Calculated properties

Neutral magnesium on the zinc site ($\mathrm{Mg_{Zn}}$) in Mg$_{2}$Cd$_{2}$ZnTe$_{5}$ (Cm) (40-atom cell, from the pure elements) was studied in SevenNet-l3i5 (machine-learned potential), where its ΔE$_{f}$ equals -0.88 eV. Sn$_{4}$S$_{7}$O (R3m) was studied in r2SCAN meta-GGA, where its VRH shear modulus G equals 32.72 GPa, its aggregate Young's modulus Y (VRH) equals 80.82 GPa, its formation energy referenced to the Fd-3m phases of SnS$_{2}$ and SnO$_{2}$ equals 26.31 meV/atom, its polycrystalline Poisson's ratio ν (Hill average) equals 0.235, its longitudinal sound speed in the polycrystalline material equals 4.627 km s⁻¹ and its polycrystalline transverse sound velocity equals 2.723 km s⁻¹. Within HISS, the (001) surface of Bi2O2Se (C2/c) (5.7 Å film) is found to have a theoretical direct gap E$_{g}$,dir of 3.489 eV. Within PET-MAD-S 1.6 (machine-learned potential), gallium at the germanium position ($\mathrm{Ga_{Ge}}$) in Mo$_{4}$AlGeC$_{2}$ (P-6m2) (1 in 4) is found to have a substitution energy of -0.17 eV. A neutral Nb vacancy in NbVRu2 (P4/mmm) (32-atom cell, from the pure elements) was studied in TM (remark: doubtful: it includes the strain energy of another functional's geometry), where its ΔE$_{f}$ equals 3.09 eV. Neutral selenium on the copper site ($\mathrm{Se_{Cu}}$) in a sheet of Cu$_{2}$Sb$_{2}$Se$_{5}$ (36-atom cell) was studied in DFT (PBEsol), where its electronic DOS in a window of about ±0.4 eV centered on the Fermi energy equals 0.449 states/eV per atom. Within HSE06 hybrid DFT, a (100) slab of CaPdAuGa$_{2}$ (about 8 Å thick (on the ordered crystal's own axes), with Cd for the outermost Au) is found to have a WF of 3.90 eV. Within HSE06 hybrid DFT, boron at the tellurium position ($\mathrm{B_{Te}}$) (site 2 of 2) in ScTe (P6$_{3}$/mmc) (1 in 16) (remark: doubtful) is found to have a substitution energy of 1.90 eV. BaPtTeO$_{6}$ (P312) was studied in DFT (PBEsol), where its compression modulus equals 101 GPa. The (100) surface of Fe5Co3 (I4/mmm) (7.9 Å film) was studied in HSE06 hybrid DFT, where its electronic DOS in a window of about ±0.2 eV centered on the Fermi energy equals 0.251 states/eV per atom, its spin polarization near the Fermi level equals 0.64 % and its largest on-site spin moment equals 3.298 μ_B. Silicon at the nitrogen position ($\mathrm{Si_{N}}$) in CaMg$_{2}$N$_{2}$ (P-3m1) (1 in 12) was studied in r2SCAN meta-GGA, where its unit-cell edge length a equals 3.589 Å, its c-axis lattice parameter equals 6.251 Å, its average distance from the dopant site to its 4 nearest neighbors equals 2.534 Å and its change in average atomic volume equals 6.621 %. Within r2SCAN meta-GGA, Se substituting for O in antiperovskite Rb3AuO (Pm-3m) (1 in 7) is found to have an average distance from the dopant site to its 6 nearest neighbors of 3.270 Å and a change in average atomic volume of 2.854 %. Within CAM-B3LYP, selenium at the carbon position ($\mathrm{Se_{C}}$) in 3R beta-CuCNS (R3m) (12.5% Se) is found to have a theoretical energy of the lowest unoccupied state relative to the highest occupied state of 3.945 eV. Fe$_{2}$CoB$_{2}$ (P4/mbm) was studied in HSE06 hybrid DFT, where its theoretical VBM–CBM gap equals 0.00 eV. Silicon at the aluminum position ($\mathrm{Si_{Al}}$) in Pb$_{2}$AlTaO$_{6}$ (R-3) (1 in 4) was studied in r2SCAN meta-GGA (remark: doubtful: the moment doesn't fit the electron count, so bands are partly filled on this k-mesh), where its theoretical widest DOS gap near the Fermi level E$_{F}$ equals 3.139 eV and its theoretical energy of the lowest unoccupied state relative to the highest occupied state equals 0.000 eV. The (11-20) surface of Mg2HgZnTe4 (P3m1) (9.0 Å film) was studied in r2SCAN meta-GGA, where its ionisation energy equals 5.70 eV. Within HSE06 hybrid DFT, a (11-20) slab of KCuTe (about 11 Å thick (on the ordered crystal's own axes)) is found to have a theoretical VBM–CBM gap of 2.18 eV. Within vdW-DF3-opt2, the (110) surface plane of Hf$_{4}$VC$_{5}$ (I4/mmm) (9.1 Å film) is found to have a WF of 4.12 eV. Within r2SCAN meta-GGA, the (11-20) surface plane of Sc$_{4}$Au$_{2}$CuGa (R-3m) (11.7 Å film) is found to have an electronic DOS in a window of about ±0.2 eV centered on the Fermi energy of 0.742 states/eV per atom. Ca$_{2}$LaAg$_{2}$Ge$_{2}$ (R-3m) was studied in HSE06 hybrid DFT, where its electronic DOS in a window of about ±0.2 eV centered on the Fermi energy equals 0.252 states/eV per atom. The (11-20) surface of Pb2O3 (R-3) (5.8 Å film) was studied in DFT (PBEsol), where its mean nearest-neighbour (NN) spacing equals 2.168 Å, its geometric slab thickness excluding atomic radii equals 4.803 Å and its shortest interatomic distance equals 2.094 Å. Within N12, the (11-20) surface plane of BaCuSb (P6$_{3}$/mmc) (4.5 Å film) is found to have an ionisation energy of 3.04 eV. The (11-20) surface plane of Sn$_{2}$Ge$_{3}$C (P3m1) (7.9 Å film) was studied in HSE06 hybrid DFT (remark: doubtful: this k-mesh is coarse for a metal), where its CBM depth below vacuum equals 4.17 eV. Within HSE06 hybrid DFT, germanium at the indium position ($\mathrm{Ge_{In}}$) (6-fold site) in In$_{2}$BiSe$_{4}$ (Imma) (1 in 8) is found to have a substitution energy of 0.59 eV. The (11-20) surface plane of PdSnSe$_{2}$ (R-3m) (5.9 Å film) was studied in r2SCAN meta-GGA, where its theoretical VBM–CBM gap equals 0.00 eV. Within HSE06 hybrid DFT, Ba$_{2}$Sc$_{2}$Sb$_{2}$P (I4/mmm) (remark: doubtful: it includes the strain energy of another functional's geometry) is found to have a formation energy of -1.28 eV per atom. Sc$_{4}$AgZn$_{2}$Al (R-3m) was studied in DFT (PBEsol), where its theoretical VBM–CBM gap equals 0.00 eV. The (110) surface plane of Sc$_{3}$Te$_{2}$Se$_{2}$ (C2/m) (7.4 Å film) was studied in HSE06 hybrid DFT, where its WF equals 3.97 eV. Within TM, Cr6N2AsP (I-42m) (remark: doubtful: it includes the strain energy of another functional's geometry) is found to have a formation energy referenced to the I4/mcm phases of Cr$_{3}$NAs and Cr$_{3}$NP of 17.23 meV/atom. Neutral scandium on the hafnium site ($\mathrm{Sc_{Hf}}$) (8-fold site) in ScHf$_{2}$NbO$_{8}$ (I-4) (24-atom cell, from the pure elements) was studied in BEEF-vdW (remark: doubtful: it includes the strain energy of another functional's geometry), where its ΔE$_{f}$ equals 2.68 eV. TiGaAl (I4$_{1}$/amd) was studied in HSE06 hybrid DFT, where its electronic DOS in a window of about ±0.4 eV centered on the Fermi energy equals 0.324 states/eV per atom. A neutral magnesium-site vacancy ($\mathrm{V_{Mg}}$) (next to 4 In and 4 Mg) in Ca$_{3}$Mg$_{3}$In$_{8}$ (C2/m) (28-atom cell) was studied in r2SCAN meta-GGA, where its avg. 1NN radial relaxation around the defect (+ outward, − inward) equals -0.161 Å and its displacement d$_{max}$ of the most displaced host atom equals 0.307 Å.